{"formula": "SrCaAuN", "sg": "Cmcm", "xc": "r²SCAN", "mean atomic volume [Å³ per atom]": 22}
{"formula": "BiSb3Se8", "sg": "P1", "xc": "r2SCAN+D3(BJ)", "mixing energy relative to SbSe2 and BiSe2 in the C2/m structure [meV/atom]": 0.873}
{"formula": "YbAl3 (ytterbium trialuminide)", "case": "(311)-oriented slab, about 8 Å thick, with In for the outermost Al", "xc": "r²SCAN", "DOS near E_F (about ±0.2 eV) [states/eV per atom]": 0.862}
{"formula": "alpha-CdUO4", "case": "Ga on the Cd site, 1 in 4", "xc": "GGA-PBEsol", "net μ_spin per cell [μ_B]": 1, "highest spin magnetic moment among all atomic sites [μ_B]": 0.245}
{"formula": "In7Pt3", "sg": "Im-3m", "case": "Mn on the Pt site, 1 in 12", "xc": "r²SCAN", "substitutional energy [eV]": 2.1}
{"formula": "La3Sb2S", "sg": "P-3m1", "case": "(10-10) surface, 15.3 Å film", "xc": "BEEF-vdW", "E_vac − E_F [eV]": 3.3}
{"formula": "ordered PbSe0.8Te0.2", "sg": "I4/mmm", "xc": "HSE", "calculated bandgap [eV]": 0.7}
{"formula": "ScNb2O6", "sg": "P21/c", "xc": "r²SCAN", "unit-cell parameter a [angstrom]": 7.874, "lattice constant b [angstrom]": 4.772, "length of lattice vector c [angstrom]": 5.692, "D_calc [g/cm3]": 5.086, "mean nearest-neighbour (NN) spacing [angstrom]": 1.985, "β (conventional cell) [degrees]": 93.93}
{"formula": "PbSi5Ge6", "sg": "P3m1", "case": "neutral Pb on the Si site (site 4 of 5), 36-atom cell", "xc": "AM05", "DOS near E_F (about ±0.4 eV) [states/eV per atom]": 0.171}
{"formula": "W2STe3", "sg": "Pmn21", "case": "neutral W vacancy (next to 3 S and 3 Te), 24-atom cell", "xc": "EV93", "calculated electronic gap between occupied and empty levels [eV]": 0.160}
{"formula": "Pt4PdYb", "sg": "Cmmm", "xc": "SevenNet-0 (machine-learned potential)", "E_f [eV/atom]": -0.6}
{"formula": "Nb5Se4", "sg": "I4/m", "case": "Ga substituting for Nb (7-fold site), 1 in 15", "xc": "GGA-PBEsol", "substitutional energy [eV]": 1.7}
{"formula": "Rb2K2Ag2AsP", "sg": "Pm", "xc": "PET-OMAD-S+D3(BJ) (machine-learned potential)", "mixing energy relative to RbKAgP and RbKAgAs in the P21/m structure [meV/atom]": 1.114}
{"formula": "MnAg2SbSe4", "sg": "Pmn2_1", "xc": "GGA-PBEsol", "E_f [eV/atom]": -0.1}
{"formula": "orthorhombic LaScO3", "sg": "Pnma", "case": "Hf substituting for Sc, 1 in 8", "xc": "HSE", "substitutional energy [eV]": 2.4}
{"formula": "CuScO2", "case": "(11-20)-oriented slab, about 10 Å thick, with Al for the outermost Sc", "xc": "GGA-PBEsol", "mean nearest-neighbour (NN) spacing [angstrom]": 1.856, "vertical height h between the lowest and highest atoms [angstrom]": 7.809, "distance from a substituent to the closest unsubstituted atom of the slab [angstrom]": 1.788}
{"formula": "CuAuBa2", "sg": "Pmc2_1", "case": "neutral Cu-site vacancy, 32-atom cell", "xc": "HSE03", "DOS near E_F (about ±0.4 eV) [states/eV per atom]": 0.618}
{"formula": "Mo2S2SeTe", "sg": "P-6m2", "case": "Br on the Se site, 1 in 6", "xc": "r2SCAN+D3(BJ)", "remark": "doubtful", "substitutional energy [eV]": 1.2}
{"formula": "CoCsC4O4", "sg": "I-4", "case": "neutral C-site vacancy, 40-atom cell", "xc": "DD-PBE0", "calculated largest gap near E_F [eV]": 5.784, "calculated electronic gap between occupied and empty levels [eV]": 5.784, "net μ_spin per cell [μ_B]": 2, "highest spin magnetic moment among all atomic sites [μ_B]": 1.913}
{"formula": "Sr3In3Sn2GeH3", "sg": "R3", "xc": "GGA-PBEsol", "bulk modulus B [GPa]": 42}
{"formula": "Cr5MgS8", "sg": "I-4m2", "case": "neutral native Mg interstitial, 28-atom cell, from the pure elements", "xc": "SevenNet-l3i5 (machine-learned potential)", "defect formation enthalpy ΔH_f [eV]": -0.2}
{"formula": "BeZnS2", "sg": "Pna21", "case": "(100) surface, 12.4 Å film", "xc": "HISS", "CBM depth below vacuum [eV]": 2.5}
{"formula": "GaB3N3P", "sg": "P3m1", "case": "(11-20) surface, 5.8 Å film", "xc": "HSE", "E_surf [J/m²]": -0.9}
{"formula": "wurtzite gallium monoarsenide", "expt.": "GaAs (F-43m): band gap = 1.43 eV (bulk)", "xc": "Hartree-Fock", "calculated largest gap near E_F [eV]": 7.461, "calculated electronic gap between occupied and empty levels [eV]": 7.461}
{"formula": "VTiHf3N5", "sg": "R3m", "xc": "r2SCAN+D3(BJ)", "DOS near E_F (about ±0.4 eV) [states/eV per atom]": 0.461}
{"formula": "ordered YGa1.5Al1.5", "sg": "R-3m", "case": "neutral Y on the Ga site, 32-atom cell, from the pure elements", "xc": "DFT-LDA", "remark": "doubtful: it includes the strain energy of another functional's geometry", "defect formation enthalpy ΔH_f [eV]": -0.2}
{"formula": "SnSiS2Se2", "sg": "P1", "xc": "SCAN", "calculated bandgap [eV]": 0.5}
{"formula": "Ni3Ta2", "sg": "P4/nmm", "xc": "MACE-MPA-0 (machine-learned potential)", "bulk modulus B [GPa]": 178}
{"formula": "CoTi", "sg": "Pnma", "case": "(100) surface, 7.8 Å film", "xc": "HSE", "DOS near E_F (about ±0.2 eV) [states/eV per atom]": 0.511}
{"formula": "GaTi4C2As", "sg": "P-6m2", "xc": "GGA-PBEsol", "remark": "without LO-TO splitting", "highest-frequency Γ mode without LO–TO splitting [cm^-1]": 641}
{"formula": "Pt4S2Se3Te3", "case": "isolated sheet", "xc": "SCAN+rVV10", "remark": "doubtful", "CBM depth below vacuum [eV]": 4.1}
{"formula": "Ti6Bi2N", "sg": "P-3m1", "case": "(0001) surface, 9.6 Å film", "xc": "PET-OMAD-S (machine-learned potential)", "E_surf [J/m²]": 1.5}